Computed values

compound & symmetry & method & remark & E$_{mix}$ (ref. MoOCl$_4$ and MoOI$_4$, both I4) [meV/atom] \\
\hline
MoOI3Cl & Cm & vdW-DF3-opt2 & doubtful: the cell and its end members may not have kept one structure & 4.710 \\
MoOI2Cl2 & P1 & rev-vdW-DF2 & doubtful: the cell and its end members may not have kept one structure & 1.215 \\